Calculated properties

When the (010) surface of LiSnBr3 (P21/m) (8.6 Å film) is calculated with MS-PBEl, the electron affinity is 2.90 eV.

We ran DFT (PBEsol) on a neutral Al-on-Ti antisite in hexagonal Al1 Pt1 Ti1 (P6_3/mmc, No. 194) (calculated in a cell of 36 atoms) and found that its density of states within about 0.4 eV of the Fermi level is 0.693 states/eV per atom.